Computed values

crystal; space group; case; theory; remark; result
Se1 Sn2 Te1; Pmn21, No. 31; -; rev-vdW-DF2; -; volume 29.9 Å³/atom
Fe1 Ir1 Nb1 Ni1; Pmmm, No. 47; -; TPSS; -; "density of states within about 0.2 eV of the Fermi level 0.458 states/eV per atom; mean Fermi velocity 4.160 10⁵ m/s; spin polarisation near the Fermi level -57.27 %; largest spin moment on one atom 2.026 μB"
Mg1 Na2 S3 Se1 Zr1; C2/m, No. 12; 50% unlike-species pairs, C2/m ordering; HSE12s; -; calculated band gap 1.91 eV
Al4 Ge2 La2 Rh1; I4/mmm, No. 139; -; BEEF-vdW; doubtful: it includes the strain energy of another functional's geometry; formation energy -0.73 eV/atom